First-principles data

At the GFN1-xTB (tight binding) level, Pb$_{5}$CdTe$_{6}$ (No. 12) ([010] axis strained uniaxially by +3%) shows an average volume per atom of 30.3 Å3/atom.